Computed values

Crystal, System, Theory, Remark, Si-29 contact hyperfine constant [MHz], Silicon-29 dipolar hyperfine coupling constant (A∥ − A_iso)/2 [MHz]
Si (silicon), "Ga_Si–In_Si pair, charge -1, spin 1/2, about C3v symmetry, nucleus: Si with 3 Si at 2.34 to 2.35 Å and 1 Ga at 2.37 Å, 2.37 Å from the atom with the most spin, mean of 3 alike", DD-PBE0 on HSE06 geometries, "rough, as it's sensitive to the k-mesh; the isotropic part lacks core polarization", -1.28, -2.41